Simulation summary

rhombohedral LiTaS2 (space group No. 160) | r²SCAN | density 6.67 g cm⁻³ | cohesive energy of the solid 5.29 eV atom⁻¹
cubic AuCdSn (space group No. 216) | GGA-PBEsol | density 10.32 g cm⁻³ | Fermi-level density of states 0.30 per eV per atom
tetragonal BeAlF5 (space group No. 82) | r²SCAN | density 3.18 g cm⁻³ | decomposition energy ΔE_d (compound minus competing phases) 21 meV per atom | cohesive energy of the solid 5.38 eV atom⁻¹
monoclinic CuMnCl4 (space group No. 15) | r²SCAN | density 3.16 g cm⁻³ | decomposition energy ΔE_d (compound minus competing phases) 17 meV per atom | cohesive energy of the solid 3.22 eV atom⁻¹
rhombohedral KZrSe2 (space group No. 166) | HSE | density 4.74 g cm⁻³
zinc-blende CuCl (space group F-43m) | r2SCAN+U | density 4.28 g cm⁻³; vs experiment: density 4.14 g/cm³ (γ, zincblende)
monoclinic Sb6O13 (space group No. 5) | r²SCAN | density 5.59 g cm⁻³ | decomposition energy ΔE_d (compound minus competing phases) 37 meV per atom | cohesive energy of the solid 4.18 eV atom⁻¹
tetragonal K2NaCuH6 (space group No. 139) | r²SCAN | density 2.00 g cm⁻³ | decomposition energy ΔE_d (compound minus competing phases) 96 meV per atom | cohesive energy of the solid 2.17 eV atom⁻¹
LiEu2Cd (space group I4/mmm) | r²SCAN | density 5.74 g cm⁻³ | decomposition energy ΔE_d (compound minus competing phases) 17 meV per atom | cohesive energy of the solid 1.93 eV atom⁻¹ | Fermi-level density of states 0.93 per eV per atom
trigonal Ca3InGeI5 (space group No. 156) | optB86b-vdW | density 4.27 g cm⁻³
rhombohedral EuZnGaO4 (space group No. 160) | r²SCAN | density 6.56 g cm⁻³ | decomposition energy ΔE_d (compound minus competing phases) 78 meV per atom | cohesive energy of the solid 4.85 eV atom⁻¹
orthorhombic YPd2 (space group No. 74) | GGA-PBE | density 8.28 g cm⁻³ | decomposition energy ΔE_d (compound minus competing phases) 118 meV per atom | cohesive energy of the solid 4.64 eV atom⁻¹ | Fermi-level density of states 0.55 per eV per atom